Calculated properties

Crystal  Space group  Theory  Remark  Formation energy from the elements [eV/atom]
Sc2TiRu3Si3  Amm2  rev-vdW-DF2  doubtful: it includes the strain energy of another functional's geometry  -0.9
Ca4GeTeSe4  I4/m  r²SCAN  -  -1.8
Pd4Si  Fdd2  optB88-vdW  doubtful: it includes the strain energy of another functional's geometry  -0.3
Sc2MnNi3  P63/mmc  PBEsol  -  -0.4
ordered ZnSe0.4Te0.6  Imm2  rMS-RPBEl  doubtful: it includes the strain energy of another functional's geometry  -0.5
Ge2SnSi2C3  P1  PET-MAD-S 1.6 (machine-learned potential)  -  0.4
MnCu3Al6  P3m1  PBEsol  -  -0.2
SrCaYAgSe4  P2/m  r²SCAN  -  -1.8